Calculated properties

Q: What does DFT (r2SCAN) give for rhombohedral Cu2AgSn3Sb3 (#146) (remark: doubtful: it includes the strain energy of another functional's geometry)?
A: The mixing energy relative to CuSnSb and AgSnSb in the P3m1 structure is 12.31 meV per atom.

Q: What does HISS give for rhombohedral CuAg2Sn3Sb3 (#146) (remark: doubtful: it includes the strain energy of another functional's geometry)?
A: The mixing energy relative to CuSnSb and AgSnSb in the P3m1 structure is 26.58 meV per atom.